Formula; Case; Method; Remark; Zn 2p binding energy shift with respect to the same atom without the defect [eV]
amorphous HfO2 film on amorphous In3GaZn2O8; "Zn atom (bonded to 3 O at 1.82 to 1.93 Å; 3.4 Å from the defect's centre; 1.6 Å into the amorphous In3GaZn2O8 from the interface) at an O vacancy with 2 Al in place of 2 Hf beside it (charge 0; 1.1 Å into the amorphous HfO2 from the interface) in a stack"; r²SCAN ΔSCF on HSE06 geometries; "atoms' shifts narrowly missed their lab check; one small model of the interface; includes a wider rearrangement of the stack; atoms move off their sites"; 0.98